formula, symmetry, functional, result
Y₃Fe₇Ni₂, R3̄m, r2SCAN meta-GGA, net spin moment 1.3 μB/atom
Pd₅SnGe, P4/mmm, r2SCAN meta-GGA, elastic tensor component C11 224 GPa; elastic tensor component C12 145 GPa; elastic tensor component C13 126 GPa; elastic tensor component C33 237 GPa; elastic tensor component C44 70.4 GPa; elastic tensor component C66 80.3 GPa
Sc₂AgAu₂Zn₃, P4̄m2, r2SCAN meta-GGA, density of states at the Fermi level 0.51 per eV per atom
Zr₆CuBi₂, P6̄2m, r2SCAN meta-GGA, G 60.4 GPa; Young's modulus (Y) 153 GPa; ν 0.27; density 8.46 g/cc; hydrostatic bulk modulus 109 GPa; Ranganathan–Ostoja-Starzewski anisotropy index 0.11
Nb₆MnGa₂, P6̄2m, r2SCAN meta-GGA, Curie temperature TC 137 K; mean-field transition temperature TMF 240 K; paramagnetic Curie temperature θp 240 K; bandwidth of the spin-wave dispersion 171 meV
Cs₃IrCl₇, P4/mbm, r2SCAN+rVV10, largest sphere-integrated spin magnetic moment 0.54 μ_B; energy difference E_non-AM − EAM between the most stable non-altermagnetic and altermagnetic orders -5.7 meV per magnetic atom
MnCoNiIn, F4̄3m, r2SCAN meta-GGA, interband contribution to ε2 at 3 eV 16; interband contribution to ε2 at 5 eV 6.5
Li₄CuNBr₂, Immm, r2SCAN meta-GGA, average Li Bader charge 0.89 e; average Cu Bader charge 0.23 e; average N Bader charge -1.91 e; average Br Bader charge -0.93 e